Compound	Space group	Case	Theory	Remark	Surface energy [J/m2]
RbLi2BiCl6	R-3	(11-20) surface, 6.6 Å film	DFT-LDA	doubtful: it includes the strain energy of another functional's geometry	0.23
SrMg2O3(010)	Immm, no. 71	4.1 Å film	SevenNet-0+D3(BJ) (machine-learned potential)	-	1.14
Mn3Co5Ni2	P4/mmm	(110) surface, 3.4 Å film	DFT (PBEsol)	not the ground state	2.73
SrMg2InGe(100)	I4mm, no. 107	4.5 Å film	hybrid DFT (HSE06)	doubtful: it includes the strain energy of another functional's geometry	0.80
V11Cr(010)	Cmmm, no. 65	6.3 Å film	DFT (PBEsol)	-	2.75
ordered LiBr0.5I0.5(010)	Cm, no. 8	10.8 Å film	DFT-LDA	doubtful: it includes the strain energy of another functional's geometry	0.25
monoclinic CsSnCl3(001)	P2_1/c, no. 14	23.0 Å film	DFT (PBEsol)	-	0.07
Zr2CoSi2	C2/m	(010) surface, 3.8 Å film	DFT (PBEsol)	-	2.54